| Compound | Space group | Functional | Remark | Maximum zone-center phonon frequency (no LO-TO splitting) [1/cm] |
|---|---|---|---|---|
| BaAu2GeSe2S2 | C2 | r2SCAN+rVV10 | without LO-TO splitting | 361 |